1. Ra<sub>5</sub>SnI<sub>5</sub> [C2/m]: r2SCAN+rVV10 Ra–Sn nearest-neighbor distance 3.43 Å, Ra–I nearest-neighbor distance 3.58 Å
2. InIBr<sub>2</sub> [P-1]: r2SCAN+rVV10 in-plane electron effective mass 1.0 m₀, density-of-states mass of conduction electrons 0.94 m₀, effective density of states in the conduction band at 300 K 2.3e+19 cm⁻³, splitting between the lowest and second-lowest conduction bands 0.57 eV, m<sub>h</sub>* 1.6 m₀, hole effective mass parallel to the layers 2.3 m₀
3. Tl<sub>2</sub>SrPu<sub>3</sub>O<sub>12</sub> [P-1]: r2SCAN+U spin splitting between the valence band edges 0.01 eV, opposite-spin conduction band edge above the CBM 0.05 eV
4. LaFeAl4 [P21/m]: r2SCAN meta-GGA maximum spin moment within an atomic sphere 2.06 μ_B